Calculated properties

crystal	case	method	remark	total electron-impact ionization cross section at 200 eV [Å²]	total electron-impact ionization cross section at 500 eV [Å²]	total electron-impact ionization cross section at 1000 eV [Å²]
gaseous SbOF3	name: trifluorooxoantimony	binary-encounter-Bethe (BEB) theory on Hartree-Fock orbitals with an ωB97M-V threshold	not checked against measurements	6.48	4.23	2.68